Computed values

According to r2SCAN meta-GGA, Eu2F5 (C2/c, No. 15) has an atomic volume of 14.5 Å³ per atom. According to r²SCAN+rVV10, Tl5Br2Cl3 (C2/m) has an atomic volume of 33.3 Å³ per atom. At the r²SCAN+rVV10 level, RbKNp2Cl8 (P-1, No. 2) shows an atomic volume of 29.5 Å³ per atom. According to r2SCAN meta-GGA, Ni3S (C2/m) has an atomic volume of 11.7 Å³ per atom. According to r2SCAN meta-GGA, ScZr2Cu4Si4 (Immm) has an atomic volume of 14.9 Å³ per atom. According to r²SCAN+rVV10, Rb2HfTeS2 (Cmcm) has an atomic volume of 32.5 Å³ per atom. According to r²SCAN+U+rVV10, Cs3WBr8 (Cmc21) has an atomic volume of 36.8 Å³ per atom. At the r2SCAN meta-GGA level, AuGaSn (P4/nmm, No. 129) shows an atomic volume of 22.0 Å³ per atom. At the r2SCAN meta-GGA level, ZrRhAl (P-62m, No. 189) shows an atomic volume of 17.1 Å³ per atom. According to r2SCAN meta-GGA, CaTi3Bi4 (Fmmm, No. 69) has an atomic volume of 24.4 Å³ per atom. At the r2SCAN meta-GGA level, Y2Ni4IrGe3 (P-4m2, No. 115) shows an atomic volume of 15.8 Å³ per atom. At the r²SCAN+rVV10 level, LiPbSb (P4/nmm, No. 129) shows an atomic volume of 25.5 Å³ per atom.